Simulation summary

DFT (r2SCAN) run on MgCdSe₂ (space group R3m, no. 160) finished: formation energy per atom = -1.11 eV/atom
hybrid DFT (HSE06) run on CoSiN₂ (space group P6₃/mmc, no. 194) finished: bulk modulus = 212 GPa
hybrid DFT (HSE06) run on Sc₆Se₅S (space group P6̄2m, no. 189) finished: mean atomic volume = 20.0 A^3/atom
AM05 run on BaAs₂ (space group P2₁/m, no. 11) finished: formation energy per atom = -0.85 eV/atom
HISS run on Ta2NbN3 (space group Amm2) finished: mean atomic volume = 10.6 A^3/atom
DFT (PBEsol) run on ZnGa₃Ge₄ (space group Imm2, no. 44) finished: density = 6.493 g/cm³, mean nearest-neighbor separation = 2.685 Å, cell parameter a = 5.513 Å, lattice parameter b = 9.094 Å, unit-cell parameter c = 5.765 Å, first-shell ⟨d⟩ at the Ge site = 2.981 Å
DFT-LDA run on BaAu₃Si (space group R3m, no. 160) finished: mean density of states in a window of roughly ±0.2 eV centred on EF = 0.315 states/eV per atom
PET-OMat-S (machine-learned potential) run on MgY₂SiO₆ (space group R3̄, no. 148) finished: C44 = 68.38 GPa, Poisson's ratio (Voigt–Reuss–Hill average) = 0.279, longitudinal acoustic velocity (polycrystalline average) = 7.168 km/s, transverse acoustic velocity vT in polycrystalline form = 3.970 km/s, elastic Debye temperature θD = 600.0 K